Calculated properties

Within DFT-HSE06, Ba₂TiPdO₆ (Fm-3m, no. 225) (same cell size and shape as Ba₂ZrPdO₆) is found to have a calculated band gap of 1.8 eV.